[DFT (PBEsol)] triclinic CsGeS3 [P-1, No. 2]: density = 3.499 g/cm³, average distance from each atom to its closest neighbor = 2.451 Å, unit-cell edge length a = 6.425 Å, length of lattice vector b = 7.130 Å, unit-cell parameter c = 7.579 Å, average distance from the Ge site to its 5 nearest neighbors = 2.337 Å